{"compound": "Ta₂TiNb₂C₅", "space_group": "R3m, no. 160", "method": "rMS-RPBEl", "formation energy [eV per atom]": -0.67}
{"compound": "Ga₃CuAgNi₃", "space_group": "Pmm2, no. 25", "system": "at 12 GPa", "method": "r²SCAN", "volume [Å³ per atom]": 12.1}
{"compound": "Cr₄N₃", "space_group": "I4/mmm, no. 139", "method": "SevenNet-0 (machine-learned potential)", "elastic constant C44 [GPa]": 40.17, "Poisson's ratio (Hill average)": 0.377, "longitudinal speed of sound in a polycrystal [km/s]": 7.499, "transverse speed of sound in a polycrystal [km/s]": 3.334, "elastic Debye temperature [K]": 539.1}
{"compound": "ZnNi₂Y₂", "space_group": "Immm, no. 71", "system": "+1.5% shear strain between [100] and [010]", "method": "LDA", "density of states within about 0.2 eV of the Fermi level [states/eV per atom]": 0.662, "energy relative to the unstrained cell [meV/atom]": 0.655, "shear stress [GPa]": 0.827}
{"compound": "Eu₂Cs₂AsSb", "space_group": "P4mm, no. 99", "method": "HSE06", "net magnetic moment [μB per atom]": 2.33}
{"compound": "AlHf₂", "space_group": "Cmcm, no. 63", "method": "MACE-MPA-0 (machine-learned potential)", "remark": "without LO-TO splitting", "highest zone-center phonon frequency [cm⁻¹]": 205}
{"compound": "NiSr₃Sb₂O₉", "space_group": "P3̄m1, no. 164", "method": "revTPSS", "remark": "doubtful: it includes the strain energy of another functional's geometry", "formation energy [eV per atom]": -2.07}
{"compound": "In5Ga3Te4Se4", "space_group": "P3m1", "method": "rev-vdW-DF2", "formation energy [eV per atom]": -0.36}
{"compound": "MgAu2SiS4", "space_group": "I-42m", "method": "GGA-PBEsol", "volume [Å³ per atom]": 20.8}
{"compound": "NaCsGeF₆", "space_group": "P312, no. 149", "method": "HSE06", "calculated band gap [eV]": 8.31}
{"compound": "SiP", "space_group": "R3m, no. 160", "method": "rVV10", "bulk modulus [GPa]": 43}
{"compound": "AlIn₄P₃As₂", "space_group": "Imm2, no. 44", "method": "PET-OMAD-S (machine-learned potential)", "remark": "without LO-TO splitting", "highest zone-center phonon frequency [cm⁻¹]": 401}
{"compound": "TiBaS₄", "space_group": "C2/c, no. 15", "system": "+1% biaxial strain in the (100) plane", "method": "GGA-PBEsol", "volume [Å³ per atom]": 27.0}
{"compound": "Hf2Zr6ON", "space_group": "I4/mmm", "method": "r²SCAN", "lattice constant a [Å]": 6.417, "lattice constant c [Å]": 9.101, "density [g/cm³]": 8.279, "mean distance to the nearest neighbour [Å]": 2.450}
{"compound": "AlSc₄AgSe₈", "space_group": "P4̄2m, no. 111", "system": "+2.4% uniaxial strain along [100], other dimensions held", "method": "OFR2", "hole mass (harmonic mean over directions) [m_e]": 1.440}
{"compound": "InLa₂O₂", "space_group": "I4/mmm, no. 139", "method": "GGA-PBEsol", "density of states within about 0.2 eV of the Fermi level [states/eV per atom]": 0.973}